First-principles data

tetragonal AsMgNa (P4/nmm, #129) | r2SCAN | energy release (−ΔE) on reactive uptake of O2 9.20 eV per molecule | O2 mass uptake (step 1) 13.1 %
monoclinic Hg2S2Se2Si (C2, #5) | r2SCAN+rVV10 (remark: the crystal is unstable) | energy release (−ΔE) on reactive uptake of O2 7.33 eV per molecule
orthorhombic Sc2SeSi (Cmcm, #63) | r2SCAN+rVV10 | energy release (−ΔE) on reactive uptake of O2 11.33 eV per molecule | O2 mass uptake (step 1) 2.0 %
orthorhombic Ca2CdP2 (Cmc21, #36) | r2SCAN | energy release (−ΔE) on reactive uptake of O2 8.57 eV per molecule | O2 mass uptake (step 1) 3.1 %
2H delafossite CrCuO2, species: O2 | r2SCAN | energy release (−ΔE) on reactive uptake of O2 2.34 eV per molecule | O2 mass uptake (step 1) 5.4 %